First-principles data

According to HSE, AgMn4AsTe3 in #25 has a calculated min. direct gap of 1.19 eV and a calculated fundamental gap including spin–orbit effects of 0.75 eV. According to r2SCAN+U, CuMgCoO3 in P21/m has an E_form of -1.7 eV atom⁻¹. At the HSE level, MgScZrN3 in #156 shows a calculated energy gap of 1.9 eV. According to r²SCAN, Ba2CaMnSe4 in #11 has a maximum local magnetic moment of 4.18 μ_B, a volume magnetization μ0M of 0.00 T and an E(lowest non-FM order) − E(FM) of -48 meV per magnetic atom.